{"compound": "Fe3Se4", "space_group": "C2/m", "system": "-3% uniaxial strain along [100]", "method": "PBEsol", "longest distance from Fe to its first shell of neighbours [Å]": 3.113, "mean transverse strain [%]": 0.516}
{"compound": "Ti12FeCo3", "space_group": "#12", "system": "-1% biaxial strain in the (001) plane", "method": "r2SCAN", "longest distance from Fe to its first shell of neighbours [Å]": 2.700, "strain normal to the (001) plane [%]": 0.937}
{"compound": "FeCuSi", "space_group": "#63", "system": "at 16 GPa", "method": "PBEsol", "longest distance from Fe to its first shell of neighbours [Å]": 2.532, "change in volume [%]": -6.907}
{"compound": "Fe3AlInSi3", "space_group": "#2", "system": "-2% biaxial strain in the (001) plane", "method": "HSE06", "longest distance from Fe to its first shell of neighbours [Å]": 2.861, "strain normal to the (001) plane [%]": 1.269}
{"compound": "FeTi2Si2", "space_group": "#12", "system": "-1% biaxial strain in the (001) plane", "method": "r2SCAN", "longest distance from Fe to its first shell of neighbours [Å]": 2.308, "strain normal to the (001) plane [%]": 0.560}
{"compound": "MnFeCo3PtNi2", "space_group": "#10", "system": "+1.2% biaxial strain in the (001) plane", "method": "PBEsol", "longest distance from Fe to its first shell of neighbours [Å]": 2.563, "strain normal to the (001) plane [%]": -0.766}
{"compound": "Fe3CoPt2Ni2", "space_group": "#47", "system": "-1.5% uniaxial strain along [100]", "method": "PBEsol", "longest distance from Fe to its first shell of neighbours [Å]": 2.601, "mean transverse strain [%]": 0.571}
{"compound": "Fe3CoPtNi7", "space_group": "Pmmm", "method": "PBEsol", "longest distance from Fe to its first shell of neighbours [Å]": 2.569}
{"compound": "Sc6FeAg2", "space_group": "#38", "system": "+1.6% biaxial strain in the (010) plane", "method": "PBEsol", "longest distance from Fe to its first shell of neighbours [Å]": 2.848, "strain normal to the (010) plane [%]": -2.552}
{"compound": "MnFe5GeGa", "space_group": "#38", "method": "PBEsol", "longest distance from Fe to its first shell of neighbours [Å]": 2.647}
{"compound": "Fe4Si3Ge3", "space_group": "#21", "system": "-0.75% uniaxial strain along [001]", "method": "r2SCAN", "longest distance from Fe to its first shell of neighbours [Å]": 2.933, "mean transverse strain [%]": 0.177}
{"compound": "C10H14FeN4O12", "space_group": "#2", "system": "at 4 GPa", "method": "r²SCAN+rVV10", "longest distance from Fe to its first shell of neighbours [Å]": 2.109, "change in volume [%]": -10.92}
{"compound": "Y2FeC", "space_group": "#71", "system": "-0.5% biaxial strain in the (001) plane", "method": "PBEsol", "longest distance from Fe to its first shell of neighbours [Å]": 1.807, "strain normal to the (001) plane [%]": 0.578}
{"compound": "C10H10Fe", "space_group": "#14", "system": "at 2 GPa", "method": "r²SCAN+D3(BJ)", "longest distance from Fe to its first shell of neighbours [Å]": 2.032, "change in volume [%]": -10.97}
{"compound": "Fe3Co3Pt2", "space_group": "Fmmm", "method": "PBEsol", "longest distance from Fe to its first shell of neighbours [Å]": 2.577}
{"compound": "Fe2CoB2", "space_group": "#71", "system": "at 5 GPa", "method": "PBEsol", "longest distance from Fe to its first shell of neighbours [Å]": 2.711, "change in volume [%]": -1.774}
{"compound": "FePd2Se2", "space_group": "#72", "system": "-1.6% uniaxial strain along [010]", "method": "PBEsol", "longest distance from Fe to its first shell of neighbours [Å]": 2.802, "mean transverse strain [%]": 0.513}
{"compound": "FeIr2Co", "space_group": "Pmmn", "system": "+1% biaxial strain in the (001) plane", "method": "PBEsol", "longest distance from Fe to its first shell of neighbours [Å]": 2.682, "strain normal to the (001) plane [%]": -0.720}
{"compound": "Fe2CoCuB4", "space_group": "#44", "system": "-0.8% uniaxial strain along [100]", "method": "PBEsol", "longest distance from Fe to its first shell of neighbours [Å]": 2.156, "mean transverse strain [%]": 0.267}
{"compound": "FeCo3Pd", "space_group": "#2", "system": "+0.5% uniaxial strain along [010]", "method": "PBEsol", "longest distance from Fe to its first shell of neighbours [Å]": 2.670, "mean transverse strain [%]": -0.163}
{"compound": "Cr3Fe", "space_group": "Cmcm", "system": "-0.8% biaxial strain in the (001) plane", "method": "r2SCAN", "longest distance from Fe to its first shell of neighbours [Å]": 2.832, "strain normal to the (001) plane [%]": -2.249}
{"compound": "Hf5Fe", "space_group": "#12", "system": "+1.5% uniaxial strain along [001]", "method": "r2SCAN", "longest distance from Fe to its first shell of neighbours [Å]": 2.550}
{"compound": "Fe3Ni7", "space_group": "#12", "system": "+3% biaxial strain in the (001) plane", "method": "r2SCAN", "longest distance from Fe to its first shell of neighbours [Å]": 2.700, "strain normal to the (001) plane [%]": -2.165}